Simulation summary

## CTe₂ in P4₂/mnm
r2SCAN+D3(BJ) results
mean atomic volume: 36.5 Å³ per atom